Within r2SCAN, a C vacancy with added 2 H near the interface of SiO2 on the polar faces of 4H-SiC (3.8 Å into the 4H-SiC from interface 1, the Si face, (0001), of 4H-SiC against SiO2) (remark: one site in one model; this method missed its lab check) is found to have an equilibrium Si-H bond length, charge state 0 of 1.469 angstrom, a harmonic wavenumber of the Si-H stretching vibration for charge state 0 of 2178 1/cm, an anharmonically corrected Si-H stretching frequency, q = 0 of 2104 1/cm, a harmonic ν(Si-D) at q = 0 of 1567 1/cm and an anharmonic fundamental Si–²H stretch wavenumber, charge state 0 of 1527 1/cm.
Within BEEF-vdW on rev-vdW-DF2 geometries, an ordered monolayer of the thiol C11H24OS (R-SH → RS* + H*, R = 11-hydroxyundecyl, H* on a surface anion) on clean rutile TiO2(110) slab (grafting density 2.61 molecules/nm², 1 per simulation cell) (remark: this kind of calculation missed its lab check; sensitive to the slab's thickness; such changes were mostly too negative) is found to have a work function shift ΔΦ on coating (vacuum-level step, excluding band bending) of -1.28 eV.
F_O–Si_Y in bixbyite yttrium sesquioxide (charge 0, C1 symmetry, local vibrational mode: the highest of 3) was studied in r2SCAN, where its fractional contribution of the defect's silicon atom to the kinetic energy of the mode equals 0.38, its mode kinetic energy fraction on O at 1.70 Å from the defect Si atom (higher value of 2 such neighbors) equals 0.31, its fractional contribution to the mode's kinetic energy from the smaller contributor of 2 oxygen atoms 1.70 Å from the defect's silicon equals 0.12, its fractional contribution to the kinetic energy of the mode from one oxygen atom located 1.71 Å from the defect silicon equals 0.12 and its angle of the mode eigenvector to a ⟨111⟩ axis at the defect's silicon atom equals 11 °.
Within one-shot HSE06 on r2SCAN+rVV10 orbitals and geometries, a freestanding (110)-oriented rutile GeO2 (P42/mnm) film 6 cation layers thick (1 Si (on Ge) per 36 Å² 2×1 cell, clean faces, dopants in the first cation layer) (remark: not checked against measurements) is found to have a solution energy (taking up α-cristobalite and giving off rutile GeO2) of 0.994 eV per Si.
an added Li atom in a-HfO2 (q = +1, EF = Eg/2 above the VBM, average of the lowest-energy sites of all cells) was studied in HSE06 on r2SCAN geometries (remark: not checked against measurements; a learned potential made the glass), where its dissolution energy with respect to a free Li atom equals -3.95 eV.
missing O atom with 2 H atoms added, near the boundary of monoclinic HfO2(001) on amorphous SiO2 (6.2 Å deep in a-SiO2, measured from interface 1) was studied in r2SCAN (remark: one site in one model; includes a wider rearrangement of the stack; its depth differs with its charge; not checked against measurements), where its Eb relative to 2 free H atoms (positive if bound), at fixed charge q = +2 equals 5.09 eV.
Within HSE06 on r2SCAN geometries, a metal with a share of the trapped electrons at an O vacancy holding one H (charge -1; with two electrons trapped on metals) in amorphous phase of In-Ga-Zn-O with 1:2:1 cation stoichiometry (remark: such values missed their lab check; a learned potential made the glass; some sites may ionize in a larger cell; most sites are probably less stable than at charge +1) is found to have a mean abs(C_Q) of ⁶⁷Zn for 7 sites with Zn as that atom of 21.3 MHz, a lowest absolute value of C_Q(⁶⁷Zn) across 7 Zn-occupied sites of 16.9 MHz, an upper end of the range of ⁶⁷Zn C_Q magnitudes across 7 sites occupied by zinc of 29.5 MHz and a 1σ spread in the magnitude of C_Q(⁶⁷Zn) across 7 Zn sites of 5.6 MHz.
Within PBEsol, Fe_1 on Ta(110) (remark: the same calculation in r2SCAN+rVV10 missed its lab check on metal adatoms; functionals disagree on its spin) is found to have an adatom adsorption energy, E_ads = E(slab+atom) − E(slab) − E(atom) of -5.123 eV.
Within LDA on r2SCAN+rVV10 geometries, a free-standing (101) film of 6 cation layers cut from tetragonal (P42/nmc) Hf0.5Zr0.5O2 (indexed on a 3.6 × 3.6 × 5.2 Å cell, Hf and Zr in alternate planes, with 2 H2O taken up on each face, doped with 2 N for O and 1 O vacancy per 45 Å² cell, dopants in the outermost cation layer at the face with the higher vacuum level before doping) (remark: not checked against measurements; sensitive to the arrangement of H) is found to have a Δ(ΔE_vac) on doping (higher minus lower vacuum-level face of the undoped film) of -0.60 eV.
Within r2SCAN+rVV10, the etch step (*CH2)2(*O)SiF + HF(g) + NH3(g) → (*CH2)2SiF2 + *OH + NH3(g) (HF breaking the Si-O back bond, with NH3 as the proton's relay; CH2 in place of two of the site's O neighbours) on SiO2(101) surface in the α-cristobalite phase with a silanol number of 4.9 OH/nm² (single silanols) (simulation box with 1.63 nm² in-plane area) (remark: not checked against measurements; a better way to the gas may need less) is found to have an E_des of the gaseous product of 0.60 eV.
a V monomer on Rh(110) was studied in PBEsol (remark: functionals disagree on its spin), where its shortest distance to an Rh atom at the transition state of the lowest-barrier hop equals 2.22 angstrom, its adatom z coordinate at the saddle point of the easiest hop, with the clean surface's topmost atom at z = 0 equals 0.91 angstrom, its atoms-in-molecules (AIM) charge at the saddle point of the minimum-barrier hop equals 0.97 e and its magnitude of the Hirshfeld atomic spin population N↑ − N↓ of the adatom at the easiest hop's saddle point equals 0.00 μB.
Within r2SCAN, Th diffusion along the Ir(111)/Si-terminated 3C-SiC(111) coincidence interface (4:3 heterointerface supercell, azimuthal angle 30°, misfit strain of 1.9% and 1.9% accommodated in SiC) (remark: this method missed its lab check; an idealized interface) is found to have an Em of the substitutional Th–Ir vacancy pair along [-101] of 3.29 eV and an Em of the substitutional Th–Ir vacancy pair along [1-21] of 3.29 eV.
gaseous SbH2(NEt2) (name: (diethylamido)dihydridoantimony) was studied in r2SCAN-D4//ωB97X-D3(BJ) (remark: not checked against measurements; the ion is at best metastable), where its adiabatic ionization potential equals 7.13 eV, its AEA equals -0.02 eV and its negative-ion vertical detachment energy equals 1.11 eV.
Within RPBE on r2SCAN geometries, Nb on V's site in VN in P-6m2 (remark: not checked against measurements) is found to have a dissolution energy of Nb with elemental bulk Nb and V as reference states of 0.56 eV.
interstitial H near the interface of amorphous Al2O3 on ZnO(11-20) (z = 4.2 Å into a-Al2O3 (z = 0 at interface 2), nearest bonded atoms 1 O at q = +1 and 1 Al at q = -1) was studied in HSE06 (remark: one site in one model; one charge is only metastable; includes a wider rearrangement of the stack; not converged with the cell's size; this method missed its lab check; includes rebonding), where its mass-weighted distortion ΔQ (+1/-1) equals 16.7 amu^½ Å.
Within HSE06, W on Hf's site next to a vacancy of Hf in monoclinic HfO2 in P21/c (charge -1, spin 1/2, about C1 symmetry, nucleus: O with 4 Hf at 2.12 to 2.25 Å, 2.74 Å from the atom with the most spin) (remark: this charge is never the stable one) is found to have a smallest-magnitude principal value of the ¹⁷O hyperfine tensor of -0.78 MHz, an oxygen-17 hyperfine interaction tensor eigenvalue with the middle absolute value of -0.82 MHz, a largest-magnitude principal value of the ¹⁷O hyperfine tensor of -10.5 MHz and a core-polarisation term of the isotropic ¹⁷O HFCC of 2.38 MHz.
An O atom (bonded to 3 In and 1 Ga; 3.02 Å from the defect) at an O vacancy holding one H (charge -1; as H on metal; the missing O was bonded to 4 In; nearest metals In at 2.2 Å, In at 2.3 Å, In at 2.5 Å, In at 2.6 Å and Ga at 3.5 Å) in amorphous phase of In-Ga-Zn-O with 3:1:1 cation stoichiometry was studied in r2SCAN (remark: not checked against measurements; a learned potential made the glass; it may ionize in a larger cell; metals trap two of the electrons, and in HSE06 such forms are almost never as stable as charge +1; without the cell's charged background, about 0.2 eV higher per unit of positive charge; with the core hole its sign may differ), where its ΔEB(O 1s, initial state) with respect to the pristine-film O average equals 0.26 eV and its initial-state contribution to the O 1s binding energy shift, referenced to the same atom with no defect present equals 0.19 eV.
Within ωB97M-V/SMD//B3LYP-D4, the aqueous oxidation of the Si-H bond of Si(SiH3)F2-H (a cluster model of silicon) by H2O2 with F⁻ (3 further explicit waters, etchant at 1 mol/L, its parts already together, multistep oxidation) (remark: this method missed its lab check) is found to have a gas-phase electronic component of the free-energy barrier at 25 °C of 111.1 kJ/mol, an implicit solvation contribution to the free energy barrier at 25 °C of -12.7 kJ/mol, a vibrational zero-point term in the activation Gibbs energy at T = 25 °C of -16.3 kJ/mol, a thermal enthalpy part of the Gibbs energy barrier at 25 °C of -2.1 kJ/mol and a −TΔS‡ at 25 °C of 4.2 kJ/mol.
interstitial H in amorphous In-Ga-Zn oxide (In:Ga:Zn = 1:1:4) (mean over samples) was studied in HISS + transition-state theory with r2SCAN prefactors (remark: a learned potential made the glass; the activation energy is too high, to judge by measurements), where its common logarithm of the defect's diffusion coefficient in cm² s⁻¹, charge state +1, 100 °C equals -18.4 and its common logarithm of the defect's diffusion coefficient in cm² s⁻¹, charge state +1, 200 °C equals -14.8.
Within RPBE//r2SCAN+rVV10, the removal of one surface atom as NH3(g) on β-Si3N4(0001) with 6.0 OH and 6.0 NH per nm², after adsorbing 5.3 HF per nm² (1.50 nm² cell) (remark: not checked against measurements; a rebuilt layer, which a real surface needn't reach; an upper bound; the starting surface has a lower form) is found to have a ΔE_rem (minimum over sites found, any ligands supplied by the surface) of 0.40 eV.
Within rev-vdW-DF2//r2SCAN+rVV10, the ligand transfer F* + SiHCl(CH3)2 → Cl* + SiHF(CH3)2, which hands Cl to a top Hf atom (originally bonded to 6 F) on HfOF2 in the amorphous phase (periodic surface cell, 1.39 nm² in area) (remark: not checked against measurements; one site of one small amorphous model) is found to have an energy of the most strongly bound state found relative to the separated reactants of -1.12 eV and a reaction energy from the most stable bound state found to the separated products of 1.03 eV.
N on S's site next to N on S's site in 2H-MoS2 in P63/mmc (2H polytype, at the measured lattice, charge 0, D3h symmetry, local vibrational mode: the highest of 4, mainly a stretch of N-N) was studied in RPBE (remark: the structure may be metastable in r2SCAN), where its mode frequency (harmonic) equals 731 1/cm.
A surface Si atom (bonded to H and 2 Si, and to C of the adsorbate; 1.4 Å below the adsorbate-free surface's top heavy atom) beside reacted C2H2 (inserted into a surface Si-Si bond) on Si(100)-2×1 surface saturated with H–Si–Si–OH dimers, all oriented the same way within a row (adsorbed at an areal density of 0.85/nm²) was studied in r2SCAN ΔSCF on r2SCAN+rVV10 geometries (remark: the surface is metastable, as it has a lower form; other products may be lower), where its Si 2p3/2 binding energy (referenced to the vacuum level of the adsorbate-free surface, calibrated to one measured line) equals 104.02 eV, its Si 2p3/2 binding energy shift relative to the substrate peak equals 0.45 eV, its initial-state contribution to the Si 2p3/2 core-level shift relative to the substrate peak equals -0.07 eV and its Si 2p3/2 XPS shift due to final-state effects, measured from the substrate's own peak equals 0.52 eV.
An O atom (bonded to 3 In and 1 Zn; 2.88 Å from the defect) at an O vacancy with one H 2.5 Å away (charge -1; as H on metal; the missing O was bonded to 3 In and 1 Ga; the metals nearest to the vacant site are Ga at 1.6 Å, In at 2.1 Å, In at 2.2 Å, In at 2.4 Å and In at 3.6 Å) in amorphous phase of In-Ga-Zn-O with 10:1:1 cation stoichiometry was studied in HSE06 on r2SCAN geometries (remark: such values missed their lab check; a learned potential made the glass; the structure isn't a minimum in HSE06; metals trap two of the electrons, and in HSE06 such forms are almost never as stable as charge +1), where its nuclear quadrupole coupling constant C_Q of ¹⁷O equals -3.10 MHz.
A Zn atom (bonded to 4 O; 3.43 Å from the defect) at an O vacancy holding one H (charge -1; as H on metal; the missing O was bonded to 3 Ga; nearest metals Ga at 1.7 Å, Ga at 1.8 Å, Ga at 2.2 Å, Zn at 2.9 Å and Ga at 3.1 Å) in amorphous Ga-Zn-O with Ga:Zn = 2:1 was studied in HSE06 on r2SCAN geometries (remark: such values missed their lab check; a learned potential made the glass; metals trap two of the electrons), where its C_Q (e²qQ/h) of ⁶⁷Zn equals 22.8 MHz.
Within LC-ωPBE-D3(BJ)/SMD//B3LYP-D4, the aqueous cleavage of the Si-H bond of SiH2(NH2)-H (a cluster model of hydrogen-rich nitride or polysilazane) by water (3 further explicit waters, in pure water, associative path) (remark: this method missed its lab check) is found to have a free energy of the pre-reaction complex with respect to the isolated reactants at 25 °C of 14.5 kJ/mol, a G_rel of the 1st TS (Si–O formation with 4-fold H transfer, 25 °C, separated reactants as reference) of 63.0 kJ/mol, a free energy ΔG of the reaction intermediate referenced to infinitely separated reactants (adduct, 25 °C) of -13.1 kJ/mol, a G_TS2 − ΣG(isolated reactants) at 25 °C (cleavage of the Si–H bond accompanied by 2 H transfers) of 86.7 kJ/mol and a free energy of the product complex with respect to the isolated reactants at 25 °C of -89.5 kJ/mol.
Within r2SCAN, an O atom (bonded to 2 In and 2 Zn; 3.99 Å from the defect) at interstitial H (charge +1; as a hydroxyl; nearest metals Zn at 2.5 Å, Zn at 2.6 Å, Zn at 2.6 Å, Zn at 2.7 Å and Zn at 2.9 Å) in amorphous In-Zn-O with In:Zn = 1:2 (remark: such values missed their lab check; a learned potential made the glass) is found to have a nuclear quadrupole coupling constant C_Q of ¹⁷O of -1.89 MHz and an asymmetry ηQ of the quadrupole coupling tensor of 0.38.
An O atom (bonded to 3 Ga and 1 Zn at 1.89 to 2.27 Å) in amorphous Ga-Zn-O with Ga:Zn = 5:1 (defect-free, melt-quenched sample 7) was studied in HSE06 on r2SCAN geometries (remark: such values missed their lab check; a learned potential made the glass), where its nuclear quadrupole coupling constant C_Q of ¹⁷O equals 4.37 MHz.
Within r2SCAN, interstitial N at the C core of the Frank partial of vacancy type in carborundum in #186 (polytype 4H, Burgers vector b = 1/4[0001], line sense ⟨11-20⟩, fault lying in (0001), best core structure located, defects 12.3 Å apart along the core) (remark: this method missed its lab check in Si; the clean core has a lower form, which was corrected for; the core shifts or is rebuilt, so it depends on the defects' spacing) is found to have a segregation energy from the bulk (charge state 0) to the dislocation core (charge state +1), Fermi level at mid-gap, sign chosen so that positive means attraction of 4.14 eV, a binding energy to the dislocation in charge state +2 (positive = attractive) of 5.17 eV, a binding energy to the dislocation in charge state +1 (positive = attractive) of 4.90 eV, a binding energy to the dislocation in charge state 0 (positive = attractive) of 4.03 eV and a binding energy to the dislocation in charge state -1 (positive = attractive) of 4.00 eV.
an interstitial O defect in the near-interface region of an amorphous HfO2/monolayer MoS2 stack (interface 2, depth 3.7 Å into a-HfO2, CN(Hf) = 1 and CN(O) = 1 for charge +1, CN(Hf) = 3 for charge -2) was studied in r2SCAN+rVV10 (remark: one site in one model; one charge is only metastable; the glass itself may hold the carrier; the defect moves or rebonds away from this site; its depth differs with its charge; the same calculation in HSE06 missed its lab check), where its energy separation from the monolayer MoS2 VBM up to the (+1/0) transition level equals -0.61 eV.
Within PBE0-D3(BJ)//ωB97X-D3(BJ), the gas-phase protolysis Sc(Me-amd)Cp2 + N2H4 → Sc(Me-amd)(NH2NH)Cp + CpH (Me-amd: N,N'-dimethylacetamidinate) (remark: the same calculation in ωB97M-V missed its lab check on transition metals' reaction enthalpies) is found to have a H(products) − H(reactants) at 298 K of 64.1 kJ/mol.
Within DD-PBE0 + transition-state theory with r2SCAN prefactors, interstitial H in amorphous Sn-Zn oxide (Sn:Zn = 1:2) (154-atom sample no. 5) (remark: a learned potential made the glass; the activation energy is too high, to judge by measurements on In-Ga-Zn oxides) is found to have a common logarithm of the defect's diffusion coefficient in cm² s⁻¹, charge state +1, 100 °C of -15.6, a common logarithm of the defect's diffusion coefficient in cm² s⁻¹, charge state +1, 200 °C of -12.6, a common logarithm of the defect's diffusion coefficient in cm² s⁻¹, charge state +1, 300 °C of -10.6 and a common logarithm of the defect's diffusion coefficient in cm² s⁻¹, charge state +1, 400 °C of -9.2.